1. Ag3In2P3O12 (C2/c): r2SCAN upper limit of the phonon spectrum 1151 1/cm, highest LO phonon frequency at Γ 1150 1/cm, phonon band centre 418 1/cm, Debye temperature θ_D from the average phonon frequency 801 K, maximum phonon gap 319 1/cm, phonon zero-point energy E_ZP 77.7 meV per atom
2. FeC4O4·2H2O (R-3): r²SCAN+U+rVV10 rms atomic displacement of iron per Cartesian direction at 0 K 0.046 Å, rms atomic displacement of hydrogen per Cartesian direction at 0 K 0.138 Å, rms atomic displacement of carbon per Cartesian direction at 0 K 0.062 Å, rms atomic displacement of oxygen per Cartesian direction at 0 K 0.073 Å